Simulation summary

With HISS, we obtain for Cu2InAlS4 (I-42m) (-3% uniaxial strain along [001]) (remark: without LO-TO splitting) an ω_max(Γ) of 463 1/cm.
Calculations on Y2AsSe (Pmmn) with r²SCAN (remark: without LO-TO splitting) yield an ω_max(Γ) of 219 1/cm.
With GGA-PBEsol, we obtain for Cd2HgZnSe4 (Amm2) (remark: without LO-TO splitting) an ω_max(Γ) of 194 1/cm.
With AM05, we obtain for ZnHfN2 (I41/amd) (remark: without LO-TO splitting) an ω_max(Γ) of 573 1/cm.
Calculations on ordered Hg0.5Cd0.5Se (P3m1) with PET-OMAD-S (machine-learned potential) (remark: without LO-TO splitting) yield an ω_max(Γ) of 185 1/cm.
Calculations on Au2CrO2 (P-3m1) (-1% (0001) biaxial strain) with CHGNet 0.3.0 (machine-learned potential) (remark: without LO-TO splitting) yield an ω_max(Γ) of 442 1/cm.
Calculations on Sr2AgGa3 (Pmm2) with PET-OMAD-S (machine-learned potential) (remark: without LO-TO splitting) yield an ω_max(Γ) of 215 1/cm.
Calculations on LaFClI (R3m) with HSE06+D3 (remark: without LO-TO splitting) yield an ω_max(Γ) of 300 1/cm.
Calculations on ordered Ga0.2Al0.8N (I-4) (under an applied pressure of 2.5 GPa) with GGA-PBEsol (remark: without LO-TO splitting) yield an ω_max(Γ) of 733 1/cm.
With r²SCAN, we obtain for HfTi2Ru3 (P4/mmm) (remark: without LO-TO splitting) an ω_max(Γ) of 359 1/cm.
Calculations on PdSn2 (Fm-3m) (uniaxially strained by +3% along [001]) with DFT-LDA (remark: without LO-TO splitting) yield an ω_max(Γ) of 145 1/cm.
Calculations on Fr4ZnSb2 (R-3m) with r²SCAN (remark: without LO-TO splitting) yield an ω_max(Γ) of 277 1/cm.
Calculations on InGaAlAs3 (Cc) (at the lattice parameters of InGaAlP3) with GGA-PBEsol (remark: without LO-TO splitting) yield an ω_max(Γ) of 410 1/cm.
Calculations on ordered GaP0.8As0.2 (R3m) with GFN1-xTB (tight binding) (remark: without LO-TO splitting) yield an ω_max(Γ) of 340 1/cm.
Calculations on TiGaSi (Cmcm) (-0.8% uniaxial strain along [010]) with GGA-PBEsol (remark: without LO-TO splitting) yield an ω_max(Γ) of 398 1/cm.
Calculations on HfNb2Mo3 (P4/mmm) with PET-OMAD-S (machine-learned potential) (remark: without LO-TO splitting) yield an ω_max(Γ) of 230 1/cm.